First-principles data

formula	system	functional	vacuum work function [eV]
niobium(IV) sulfide	atomically thin sheet	DFT-LDA	6.30
C	sheet, two layers, parallel, C over C	DFT (PBE)	4.28
TaS2	sheet, two layers, parallel, S over S	PBE+D3(BJ)	5.92